HSE06@PBE run on W3MoSe8 (space group P-6m2), uniaxially strained by +2% along [11-20] finished: computed energy band gap = 1.32 eV
HSE06@PBE run on lead monoselenide, 2D slab finished: computed energy band gap = 1.72 eV